* galena (PbS) (space group Fm-3m), at 2 GPa: DFT (r2SCAN) reciprocal of the direction-averaged inverse hole effective mass 0.133 m_0, melting temperature Tm 1568 K [measured: PbS (Fm-3m) at ambient pressure: hole mass 0.1 m_e; PbS (cubic, Fm-3m) at ambient pressure: melting point 1350 K]
* LaYH6O6 (space group P-6), +2.4% (0001) biaxial strain, out-of-plane dimension fixed: DFT (PBEsol) reciprocal of the direction-averaged inverse hole effective mass 1.021 m_0, strain energy Es 4.345 meV atom⁻¹, half-trace of the in-plane stress tensor (compression negative) 3.074 GPa